Simulation summary

Task: estimate the HSE06-D3(BJ)//r2SCAN+rVV10 result for the reaction O-MoCl4* + AlEt3 → O-MoEtCl3* + AlEt2Cl (ligand swap with a co-reactant; following O-H* + MoCl5 → O-MoCl4* + HCl; the grafted Mo is bonded to one O of the surface) on hydroxylated (101) surface of α-cristobalite SiO₂, 4.9 OH nm⁻², all single silanols (1.63 nm² cell) (remark: not checked against measurements; no saddle was found; the barrier from the intact adsorbed state is unknown).
Answer: effective energy barrier including the desorption step (largest climb from any state to any later state) 1.32 eV